DFT results

According to RPBE, a substitutional Rh atom in platinum (Pt) (remark: the same calculation in PBEsol missed its lab check) has a relaxation volume of -1.6 Å^3, a biaxial strain coefficient of the formation energy, (111) plane, tensile strain positive of 17 meV/% and a strain derivative of the defect formation energy under uniaxial tension along [100] of 4 meV/%.
At the HSE06 hybrid DFT level, the complex formed by a S substitutional on O and a native O interstitial in β-gallium(III) oxide (most stable geometry for each charge state) (remark: the pair may not be bound; not checked against measurements) shows an Ω_rel for q = -2 with EF at the valence-band maximum of 31.5 Å^3, a charge-state -2 relaxation volume, Fermi level pinned to the conduction band edge of 16.6 Å^3, a strain derivative of the defect formation energy, dE_f/dε, for biaxial tension in the (001) plane, q = -2, EF at the VBM of -458 meV/% and a strain sensitivity of the charged-state formation energy at the VBM, q = -2, uniaxial tensile stress along [100], signed per unit tensile strain of -92 meV/%.
At the DD-r²SCAN level, the complex formed by a Be substitutional on Al and interstitial H in aluminum nitride (AlN) (most stable geometry for each charge state) (remark: the pair may not be bound; not checked against measurements) shows an Ω_rel for q = -2 with EF at the valence-band maximum of 0.9 Å^3, a charge-state -2 relaxation volume, Fermi level pinned to the conduction band edge of -13.1 Å^3, a strain derivative of the defect formation energy, dE_f/dε, for biaxial tension in the (001) plane, q = -2, EF at the VBM of -179 meV/%, a minimum ∂E_form/∂ε over orientations, uniaxial tension along [100] with lateral relaxation, charge state -2, Fermi level at Ev of -66 meV/% and a maximum strain derivative of the defect formation energy over orientations, uniaxial tension along [100], charge state -2, Fermi level at the VBM of -62 meV/%.
According to r2SCAN meta-GGA, Al on Ge's site next to Y on Ge's site in alpha-quartz GeO2 (P3121) (in its lowest form at each charge) (remark: not checked against measurements) has an Ω_rel for q = -1 with EF at the valence-band maximum of 20.6 Å^3 and a charge-state -1 relaxation volume, Fermi level pinned to the conduction band edge of 14.0 Å^3.